First-principles data

triclinic Ge₁₀Si₅C [P1, triclinic], neutral Ge-site vacancy (VGe) (site 10 of 10), 32-atom supercell, referenced to the pure elements by PET-OMat-S (machine-learned potential) -> ΔE_f 2.18 eV
tetragonal Ag₉Zn₂Al [P4/mmm, tetragonal], neutral Ag-site vacancy (VAg) (site 1 of 4), 24-atom supercell, referenced to the pure elements by DFT-LDA (remark: doubtful: it includes the strain energy of another functional's geometry) -> ΔE_f 1.03 eV
Mo4SSe2Te5 [P3m1], neutral Se vacancy (site 2 of 2), 36-atom cell, from the pure elements by HSE (remark: doubtful: it includes the strain energy of another functional's geometry) -> ΔE_f 3.54 eV
tetragonal Mg₁₂InSn₃ [P4/mmm, tetragonal], neutral Sn antisite on the Mg site (SnMg) (site 3 of 5), 32-atom supercell, referenced to the pure elements by PET-OMat-S (machine-learned potential) -> ΔE_f 0.11 eV
hexagonal Mg₁₄NbCu [P6̄m2, hexagonal], neutral Mg-site vacancy (VMg) (next to 2 Cu and 10 Mg), 48-atom supercell, referenced to the pure elements by r²SCAN -> ΔE_f 0.79 eV
MgLa2Pd3As4 [P-4m2], neutral La vacancy, 40-atom cell, from the pure elements by r²SCAN -> ΔE_f 3.87 eV
tetragonal RbCuF₃ [P4/mbm, tetragonal], neutral F-site vacancy (VF) (6-fold site), 30-atom supercell, referenced to the pure elements by r²SCAN -> ΔE_f 3.24 eV
Ge7Si7C2 [Cm], neutral H interstitial, 32-atom cell, from the pure elements by SevenNet-0 (machine-learned potential) -> ΔE_f -0.40 eV
orthorhombic Ti₅NbIr₆ [Immm, orthorhombic], neutral Ti-site vacancy (VTi) (next to 8 Ir, 2 Nb and 2 Ti), 24-atom supercell, referenced to the pure elements by r2SCAN+SOC (remark: doubtful: it includes the strain energy of another functional's geometry) -> ΔE_f 3.24 eV
monoclinic ordered AlTa₀.₅Nb₀.₅O₄ [Cm, monoclinic], neutral O-site vacancy (VO) (site 2 of 8), 36-atom supercell, referenced to the pure elements by r²SCAN -> ΔE_f 6.42 eV
Mg2ScPd3 [P4/mmm], neutral Pd vacancy (next to 8 Mg and 6 Pd), 48-atom cell, from the pure elements by HSE (remark: doubtful: it includes the strain energy of another functional's geometry) -> ΔE_f 1.73 eV
tetragonal K₃InBr₄ [I4/mmm, tetragonal], neutral Br-site vacancy (VBr) (next to 1 In and 5 K), 32-atom supercell, referenced to the pure elements by r2SCAN+D3(BJ)-ATM -> ΔE_f 4.23 eV
monoclinic K₂SrZn₂S₄ [C2/m, monoclinic], neutral Sr interstitial (Srᵢ), 27-atom supercell, referenced to the pure elements by r2SCAN+rVV10 -> ΔE_f 0.58 eV
tetragonal In₄BiTe₃ [I4/mmm, tetragonal], neutral Te antisite on the Bi site (TeBi), 32-atom supercell, referenced to the pure elements by r2SCAN+SOC (remark: doubtful: it includes the strain energy of another functional's geometry) -> ΔE_f -0.69 eV
monoclinic SrZn₂F₆ [C2/m, monoclinic], neutral Cu interstitial (Cuᵢ), 36-atom supercell, referenced to the pure elements by BEEF-vdW (remark: doubtful: it includes the strain energy of another functional's geometry) -> ΔE_f 3.58 eV
tetragonal TaPd₆Al [P4/mmm, tetragonal], neutral O interstitial (Oᵢ), 32-atom supercell, referenced to the pure elements by HSE (remark: doubtful: it includes the strain energy of another functional's geometry) -> ΔE_f 0.10 eV